DFT results

| crystal | space group | system | theory | remark | result | experiment |
|---|---|---|---|---|---|---|
| Zn6Si2NF | Fm-3m | - | GGA-PBEsol | - | softest optical mode frequency at q = 0 (negative if unstable) -150.4 cm-1 | - |
| BaCo2Ge | P63/mmc | at 1.5 GPa | TM | doubtful | net magnetic moment μ 0.70 μB/atom | - |
| Ga5N4P | I-4m2 | on the lattice of Al5N4P | r²SCAN | - | electronic DOS in a window of about ±0.2 eV centered on the Fermi energy 0.026 states/eV per atom | - |
| Ag3PSe4 | Pmn21 | - | r²SCAN | - | electron effective mass 0.18 m0 | - |
| Y2IrNi3 | R-3m | - | GGA-PBEsol | - | theoretical band gap E_g 0.00 eV | - |
| Ag5PO4Se | P4/nmm | - | MACE-MPA-0 (machine-learned potential) | - | E_f -0.95 eV per atom | - |
| B2 MnPd | - | - | MS1 | not the ground state | electronic DOS in a window of about ±0.2 eV centered on the Fermi energy 0.527 states/eV per atom; spin polarisation near the Fermi level -40.89 %; largest local magnetic moment (spin contribution) 4.127 μB | MnPd (P4/mmm): ordered moment = 4.4 μB (for Mn, neutron diffraction) |
| Ba2Mg4GaSn3 | P-4m2 | +1.5% uniaxial strain along [001], other dimensions held | optB88-vdW | - | electronic DOS in a window of about ±0.2 eV centered on the Fermi energy 0.371 states/eV per atom | - |
| Ga13C2 | R-3m | - | HSE | - | average volume per atom 19.7 A^3/atom | - |
| NaScO2 | P63/mmc | - | GGA-PBEsol | - | theoretical density 3.542 g cm⁻³; average nearest-neighbour interatomic distance 2.204 Å; unit cell dimension a 3.144 Å; cell length c 10.95 Å; average distance from the O site to its 6 nearest neighbors 2.283 Å | - |
| Na3ClBr2 | P-3m1 | - | SevenNet-l3i5 (machine-learned potential) | - | second-order elastic constant C44 11.99 GPa; polycrystalline Poisson's ratio ν (Hill average) 0.271; longitudinal sound speed in the polycrystalline material 3.538 km/s; polycrystalline transverse sound velocity 1.982 km/s; Debye temperature from elastic wave velocities 221.7 K | - |
| Pb3Nb2ZrO9 | P-3m1 | - | GGA-PBEsol | without LO-TO splitting | maximum zone-center phonon frequency (no LO-TO splitting) 722 cm-1 | - |